Computed values

Compound	Space group	Case	Method	Result
NbRhZr2	P4/mmm	-	PBEsol	(ρλ)_ab 7.757 10⁻¹⁶ Ω m²; product of resistivity and electron mean free path along the c direction 12.13 10⁻¹⁶ Ω m²
Ca2PdZn3	R-3m	-	PBEsol	(ρλ)_ab 9.250 10⁻¹⁶ Ω m²; product of resistivity and electron mean free path along the c direction 10.81 10⁻¹⁶ Ω m²; Poisson's ratio from the Hill-averaged bulk and shear moduli 0.304; speed of sound (longitudinal, polycrystalline) 4.380 km/s; shear sound speed (polycrystalline) 2.324 km/s; elastic Debye temperature θ_D 291.6 K
CsN2	I4/mmm	-	r2SCAN	(ρλ)_ab 25.45 10⁻¹⁶ Ω m²; product of resistivity and electron mean free path along the c direction 12.54 10⁻¹⁶ Ω m²
body-centered cubic Nb	-	[001] axis strained uniaxially by +1.5%	PBEsol	(ρλ)_ab 3.816 10⁻¹⁶ Ω m²; product of resistivity and electron mean free path along the c direction 3.910 10⁻¹⁶ Ω m²; energy difference ΔE with respect to the unstrained lattice 2.215 meV/atom; uniaxial stress (tension positive) 2.504 GPa
HfZrCN	R3m	-	PBEsol	(ρλ)_ab 10.28 10⁻¹⁶ Ω m²; product of resistivity and electron mean free path along the c direction 10.53 10⁻¹⁶ Ω m²
HfZrNbN2	R3m	-	PBEsol	(ρλ)_ab 18.29 10⁻¹⁶ Ω m²; product of resistivity and electron mean free path along the c direction 8.273 10⁻¹⁶ Ω m²; Poisson's ratio from the Hill-averaged bulk and shear moduli 0.266; speed of sound (longitudinal, polycrystalline) 6.526 km/s; shear sound speed (polycrystalline) 3.688 km/s; elastic Debye temperature θ_D 516.0 K
Al	Fm-3m	-3.6% uniaxial strain along [111], other dimensions held	r2SCAN	(ρλ)_ab 5.181 10⁻¹⁶ Ω m²; product of resistivity and electron mean free path along the c direction 5.786 10⁻¹⁶ Ω m²
Au2CuSc3	P4/mmm	-	PBEsol	(ρλ)_ab 9.280 10⁻¹⁶ Ω m²; product of resistivity and electron mean free path along the c direction 14.05 10⁻¹⁶ Ω m²; Poisson's ratio from the Hill-averaged bulk and shear moduli 0.333; speed of sound (longitudinal, polycrystalline) 4.275 km/s; shear sound speed (polycrystalline) 2.137 km/s; elastic Debye temperature θ_D 271.7 K